DFT results

transition-state theory on r2SCAN+rVV10 gives MoOCl4 adsorbed on a-SiO2 in the dried state (surface concentration of free OH: 1.4/nm²) with Si sites that are strained and exposed (1.45 nm² periodic slab, gas held at 10 Pa) (remark: not checked against measurements; one patch of a glass that a learned potential made; the slab has a lower form) a lg θeq for molecular adsorption at 250 °C, with no reactions considered of -5.9.

transition-state theory on r2SCAN+rVV10 predicts that (dimethylamino)trimethylsilane adsorbed on β-Si3N4(0001) with 6.0 Cl and 6.0 NH per nm² (1.50 nm² cell, gas at 10 Pa) (remark: not checked against measurements) has a lg θeq for molecular adsorption at 250 °C, with no reactions considered of -9.1.